{"compound": "nitrogen- and hydrogen-codoped monoclinic HfO2, space group P21/c, with N on 3.12% and H on 3.12% of anion sites", "system": "unstrained Hf32O60N2H2 supercell", "method": "DFT (LDA)", "mean static permittivity (at fixed strain)": 17.2, "lowest principal static permittivity (at fixed strain)": 14.6, "middle principal static permittivity (at fixed strain)": 18.1, "highest principal static permittivity (at fixed strain)": 19.1}
{"compound": "β-Si3N4(0001) with 6.0 surface NH2 and 6.0 surface NH species per square nanometre", "system": "reaction N-H* + Ir(acac)3 → N-Ir(acac)2* + Hacac (first ligand exchange), lateral cell area of 1.50 nm²", "method": "RPBE//r2SCAN+rVV10", "remark": "r2SCAN+rVV10 missed its lab check on barriers; a structure isn't fully relaxed", "transition-state energy (relative to the separated reactants) [eV]": 3.03}
{"compound": "Ni2Al3", "space_group": "P-3m1", "system": "Pt diffusion via vacancies, at a Ni lattice site with a paired Ni vacancy, rich limits bounded by the pure elements or by spontaneously forming vacancies, no competing compounds included", "method": "optB86b-vdW on r2SCAN geometries", "remark": "the same calculation in r2SCAN missed its lab check; diffusion in real samples may be far faster", "activation energy of diffusion with equilibrium vacancies (Ni-rich) [eV]": 4.43, "activation energy of diffusion with equilibrium vacancies (Al-rich) [eV]": 2.89}
{"compound": "beta-SiC", "system": "substitutional Br on the C site, defects of charge +1 at 1×10²⁰ cm⁻³, 300 K, single-mode relaxation time approximation, no scattering by free electrons or holes", "method": "HSE06 (partly with r2SCAN force constants) + T-matrix and Boltzmann transport", "remark": "the same calculation in r2SCAN missed its lab check on dopants that give free carriers; the defect's scattering is probably a little low; may not be converged in the phonon mesh; from a small supercell, whose images affect the defect strongly", "phonon frequency (below which 50% of the heat is carried) [THz]": 2.0, "phonon mean free path (below which 50% of the heat is carried) [nm]": 2500}
{"compound": "Co (3-1-20) surface", "space_group": "P6_3/mmc", "system": "unreconstructed stepped surface, (10-10) terraces with closely spaced top two planes, PBEsol minimum-energy edge termination with 7-fold coordinated Co as its least coordinated atom", "method": "LDA on rescaled PBEsol geometries", "remark": "not checked against measurements", "work function [eV]": 4.85, "expt.": "Co (phase not stated): work function = 5 eV (typical literature value)"}
{"compound": "SiH2I2 on the unpassivated (111) face of bixbyite-phase In2O3", "system": "adsorbed as the whole molecule, 0.56 per square nanometre", "method": "r2SCAN+rVV10", "remark": "at best metastable, as a reacted form is lower in r2SCAN+rVV10", "deformation energy of the surface [eV]": 0.76, "deformation energy of the adsorbate [eV]": 1.96, "interaction energy of the deformed adsorbate and surface [eV]": -3.87, "nonlocal dispersion term of the adsorption energy [eV]": -0.43, "zero-point energy change on adsorption [eV]": 0.03, "highest harmonic wavenumber of the adsorbate [cm-1]": 2028}
{"compound": "the first transition state in the aqueous cleavage of the Si-N bond of Si(SiH3)(NH2)2-NHSiH3 (a cluster model of silicon-rich nitride) by HF with H3O⁺", "system": "3 further explicit waters, etchant at 1 mol/L, its parts already together, associative path; at this point: Si-O forms", "method": "ωB97M-V/SMD//B3LYP-D4", "Si-N Wiberg bond order (bond to the leaving group)": 0.90, "intrinsic atomic orbital charge on the central Si [e]": 1.31, "intrinsic atomic orbital charge on the leaving N [e]": -1.16, "Si-O Wiberg bond order (forming bond)": 0.14}
{"compound": "GaN", "space_group": "P6_3mc", "system": "Sc substituting for Ga at a c-type threading screw dislocation (TSD), [0001] Burgers vector, [0001] line, energetically preferred core among those found, defect–defect distance along the line 10.4 Å", "method": "HSE06 on r2SCAN geometries", "remark": "not checked against measurements", "most stable charge state (at the core, Fermi level at mid-gap) [e]": 0.00, "most stable charge state (in the bulk, Fermi level at mid-gap) [e]": 0.00, "transition level above the bulk valence band (0/-2, at the core) [eV]": 2.98}
{"compound": "amorphous In-Ga-Zn-O (In:Ga:Zn = 1:2:1)", "system": "O atom (bonded to 3 Ga; 3.26 Å from the defect) at an O vacancy holding two H (charge +2; as one H on metal and a hydroxyl; the missing O was bonded to 2 Ga and 1 Zn; nearest metals Ga at 1.7 Å, Zn at 2.1 Å, Ga at 2.9 Å, Ga at 3.1 Å and Zn at 3.3 Å)", "method": "DFT-r2SCAN", "remark": "such values missed their lab check; a learned potential made the glass; includes a lasting rearrangement of the glass", "quadrupole coupling C_Q of ¹⁷O [MHz]": 4.06, "field-gradient asymmetry η": 0.50}
{"compound": "Cl_ad on CoSi(100) (mixed Co/Si termination)", "system": "lowest-energy site at a coverage of 1.3 Cl/nm²", "method": "rev-vdW-DF2", "largest displacement of a host atom [Å]": 0.08, "strain energy of the host lattice [eV]": 0.06}
{"compound": "atomic S on the Si-terminated NiSi2(111) surface", "system": "2.0 S atoms/nm², most stable site", "method": "rev-vdW-DF2", "height of S above the clean surface's top atoms [Å]": 1.41, "distance from S to the nearest Ni [Å]": 2.31, "distance from S to the nearest Si [Å]": 2.33, "Bader charge of S [e]": -0.86}
{"compound": "bulk ZnTe (F-43m) in which I substitutes for 6.25% of the Te (N_I = 1.1×10²¹ cm⁻³)", "system": "neutral dopants in a periodic supercell, lattice constants fixed at the undoped r2SCAN+rVV10 values, without SOC", "method": "TASK on r2SCAN geometries", "remark": "not checked against measurements", "dopant scattering potential for electrons (rms matrix element times cell volume, between states 1.03 Å⁻¹ apart and 0.39 eV from the band edge) [eV Å³]": 25}
{"compound": "gaseous triaz", "system": "name: the neutral radical of the 1,3-diisopropyltriazenido ligand", "method": "binary-encounter-Bethe (BEB) theory on G0W0 levels//ωB97X-D3(BJ)", "remark": "this method missed its lab check", "peak total electron-impact ionization cross section [Å²]": 23.2}
{"compound": "amorphous oxide of Ga and Zn in the atomic ratio 1:5", "system": "Zn atom (bonded to 4 O; 2.76 Å from the defect) at an O vacancy holding one H (charge -1; as H on metal; the missing O was bonded to 1 Ga and 3 Zn; nearest metals Ga at 1.7 Å, Zn at 1.8 Å, Zn at 2.3 Å, Zn at 2.6 Å and Zn at 3.1 Å)", "method": "DFT-r2SCAN", "remark": "such values missed their lab check; a learned potential made the glass; it may ionize in a larger cell; metals trap two of the electrons, and in HSE06 such forms are almost never as stable as charge +1", "quadrupole coupling C_Q of ⁶⁷Zn [MHz]": 16.7, "field-gradient asymmetry η": 0.44}
{"compound": "t-phase (P42/nmc) Hf0.5Zr0.5O2 with La and Gd dopants on 6.25% and 6.25% of the cation sites and compensating vacancies on 3.12% of the O sublattice", "system": "cell and ions relaxed to zero stress, single Hf14Zr14La2Gd2O62 SQS cell", "method": "r2SCAN+rVV10", "remark": "the tetragonal cell is distorted, and is tetragonal only on average", "density [g/cm³]": 8.156, "effective polar phonon frequency [cm-1]": 222}
{"compound": "gaseous S(NMe2)2⁻", "system": "doublet, in loosely held pieces, anion of: bis(dimethylamido)sulfur", "method": "ωB97X-D3(BJ)", "remark": "the ion is at best metastable", "zero-point energy [eV]": 4.390}